With PBEsol on HSE06 bands, we obtain for electrons in orthorhombic BeSiN2 (Pna21) an a-axis drift mobility (300 K) of 580 cm² V⁻¹ s⁻¹, a b-axis drift mobility (300 K) of 570 cm² V⁻¹ s⁻¹ and a drift mobility μ_c along c at T = 300 K of 830 cm² V⁻¹ s⁻¹. Calculations on electron carriers in InS (Pnnm, no. 58) with PBEsol on HSE06 bands yield a drift mobility μ_d at T = 300 K of 100 cm² V⁻¹ s⁻¹, a 300 K thermoelectric weighted mobility (μ_W) of 55 cm² V⁻¹ s⁻¹, a diffusion coefficient D at 300 K of 2.6 cm²/s, a carrier momentum relaxation time τ_m at T = 300 K of 22 fs, a percent of resistivity from LA and TA phonons (rounded to the nearest 5%) of 10 and a conductivity mass (300 K) of 0.38 m0. With PBEsol on HSE06 bands, we obtain for electrons in zinc-blende ZnS (F-43m) a drift mobility μ_d at T = 300 K of 440 cm² V⁻¹ s⁻¹, a 300 K thermoelectric weighted mobility (μ_W) of 40 cm² V⁻¹ s⁻¹, a diffusion coefficient D at 300 K of 11 cm²/s, a carrier momentum relaxation time τ_m at T = 300 K of 53 fs, a percent of resistivity from LA and TA phonons (rounded to the nearest 5%) of 0.00 and a conductivity mass (300 K) of 0.21 m0. With PBEsol on HSE06 bands, we obtain for electron carriers in geikielite (MgTiO3) (R-3, no. 148) (remark: At their thermal speed the carriers would travel less than 0.5 nm between collisions, so transport in bands, which the calculation assumes, doesn't hold) an a-axis drift mobility (300 K) of 2.5 cm² V⁻¹ s⁻¹ and a drift mobility μ_c along c at T = 300 K of 0.92 cm² V⁻¹ s⁻¹. Calculations on valence-band holes in trigonal YOF with PBEsol on HSE06 bands (remark: At their thermal speed the carriers would travel less than 0.5 nm between collisions, so transport in bands, which the calculation assumes, doesn't hold) yield a drift mobility μ_d at T = 300 K of 4.3 cm² V⁻¹ s⁻¹, a 300 K thermoelectric weighted mobility (μ_W) of 110 cm² V⁻¹ s⁻¹, a diffusion coefficient D at 300 K of 0.11 cm²/s, a carrier momentum relaxation time τ_m at T = 300 K of 6.8 fs, a percent of resistivity from LA and TA phonons (rounded to the nearest 5%) of 5 and a conductivity mass (300 K) of 2.8 m0. Calculations on valence-band holes in chalcopyrite CuAlSe2 (I-42d, no. 122) with PBEsol on HSE06 bands+SOC yield an a-axis drift mobility (300 K) of 86 cm² V⁻¹ s⁻¹ and a drift mobility μ_c along c at T = 300 K of 160 cm² V⁻¹ s⁻¹. With PBEsol on HSE06 bands+SOC, we obtain for valence-band holes in Zn2TeSe (P-4m2, no. 115) a drift mobility μ_d at T = 300 K of 170 cm² V⁻¹ s⁻¹, a 300 K thermoelectric weighted mobility (μ_W) of 39 cm² V⁻¹ s⁻¹, a diffusion coefficient D at 300 K of 4.4 cm²/s, a carrier momentum relaxation time τ_m at T = 300 K of 44 fs, a percent of resistivity from LA and TA phonons (rounded to the nearest 5%) of 5 and a conductivity mass (300 K) of 0.46 m0. With PBEsol on HSE06 bands, we obtain for electrons in anatase TiO2 (I41/amd) (remark: The power factor isn't converged with the carriers' mesh of wavevectors) an a-axis drift mobility (300 K) of 260 cm² V⁻¹ s⁻¹ and a drift mobility μ_c along c at T = 300 K of 42 cm² V⁻¹ s⁻¹. Calculations on valence-band holes in Li2TaNbO6 (R3, no. 146) with PBEsol on HSE06 bands+SOC (remark: The conductivity mass isn't shown to be converged with the carriers' mesh of wavevectors; Along at least one direction, the mobility isn't converged) yield a drift mobility μ_c along c at T = 300 K of 5.0 cm² V⁻¹ s⁻¹. Calculations on holes in MgAl2O4 spinel (Fd-3m) with PBEsol on HSE06 bands+SOC yield a drift mobility μ_d at T = 300 K of 3.7 cm² V⁻¹ s⁻¹, a 300 K thermoelectric weighted mobility (μ_W) of 210 cm² V⁻¹ s⁻¹, a diffusion coefficient D at 300 K of 0.096 cm²/s, a carrier momentum relaxation time τ_m at T = 300 K of 9.1 fs, a percent of resistivity from LA and TA phonons (rounded to the nearest 5%) of 20 and a conductivity mass (300 K) of 4.3 m0. With PBEsol on HSE06 bands+SOC, we obtain for valence-band holes in Föppl-structure Li2O2 (remark: At their thermal speed the carriers would travel less than 0.5 nm between collisions, so transport in bands, which the calculation assumes, doesn't hold) an a-axis drift mobility (300 K) of 3.1 cm² V⁻¹ s⁻¹ and a drift mobility μ_c along c at T = 300 K of 4.5 cm² V⁻¹ s⁻¹. Calculations on electron carriers in Ga2Te5 (I4/m, no. 87) with PBEsol on HSE06 bands+SOC (remark: The mobility isn't shown to be converged with the carriers' mesh of wavevectors) yield a drift mobility μ_d at T = 300 K of 310 cm² V⁻¹ s⁻¹, a 300 K thermoelectric weighted mobility (μ_W) of 140 cm² V⁻¹ s⁻¹, a diffusion coefficient D at 300 K of 8.0 cm²/s, a carrier momentum relaxation time τ_m at T = 300 K of 40 fs, a conductivity mass (300 K) of 0.22 m0 and a total DOS mass m_d* at T = 300 K of 0.59 m0.